Ti2GeH (I4/mcm) | DFT (r2SCAN) | theoretical density: 5.63 g/cm^3 | energy relative to the most stable decomposition products: -22 meV per atom | E_coh: 4.59 eV atom⁻¹ | DOS at the Fermi level: 0.45 per eV per atom
LiAl(CN2)2 (C2/m), start: r²SCAN | GW (G0W0@r2SCAN) | calculated E_g: 6.13 eV
SrTi2Sb2O (P4/mmm) | PBEsol+DMFT at 600 K with a fixed double counting, paramagnetic | gap in the paramagnetic DMFT spectral function: 0.0 eV | mass renormalisation factor within DMFT: 1.4 | γ_DMFT per f.u.: 11.9 mJ/(mol K²) | largest single-axis instantaneous local moment from dynamical mean-field theory: 1.54 μB | largest long-time local moment (z component, paramagnetic DMFT): 0.3 μB
Cr5Ga3 (I4/mcm), double counting: fixed, kelvin: 600 | PBEsol+DMFT at 600 K with a fixed double counting, paramagnetic | gap in the paramagnetic DMFT spectral function: 0.0 eV | mass renormalisation factor within DMFT: 1.5 | γ_DMFT per f.u.: 21.2 mJ/(mol K²) | largest long-time local moment (z component, paramagnetic DMFT): 0.5 μB | largest single-axis instantaneous local moment from dynamical mean-field theory: 2.17 μB